First-principles data

crystal; space group; case; method; result
Li2CoIn; I-4m2; -; DFT-r2SCAN; net magnetic moment μ 0.0 μ_B/atom
Hf3GeO8; P2; -; r²SCAN, of the electrons alone, at long wavelengths; "refr. index 2.100; optical birefringence 0.072"
BaAl3Ge; I4mm; wavelength: 200, thickness: 10; DFT-r2SCAN; "chroma in the L*a*b* color space 1; solar absorptance of a flat surface 42 %; visible light transmittance of a film 10 nm thick 17 %; width of the hyperbolic energy window 0.00 eV; reflectivity difference ΔR between polarisations at λ = 200 nm 1 points"
CaMgIn2; Fm-3m; -; DFT-HSE06; enthalpy of formation -0.3 eV atom⁻¹
La2ReO5(CN); Pm; -; r²SCAN+rVV10; cell volume per atom 14 A^3/atom
PbIn2Se4; Cccm; -; r²SCAN+rVV10; "electron density-of-states effective mass 1.30 m0; electron effective mass in the lightest direction 0.39 m0; maximum directional electron effective mass 0.76 m0; CB to CB+1 separation ΔE at the CBM k-point 0.95 eV; hole DOS mass 2.01 m0; hole effective mass in the lightest direction 0.79 m0"
ScInF6; Fm-3m; -; DFT-HSE06; calculated direct band gap 8.33 eV
Zr4RhCu; I422; -; DFT-PBEsol; intrinsic resistivity at 300 K 102 micro-ohm cm